Simulation summary

| Crystal | Symmetry | Method | ε(0) |
|---|---|---|---|
| Ba2CdF2Se2 | P-4m2 | r2SCAN | 11.4 |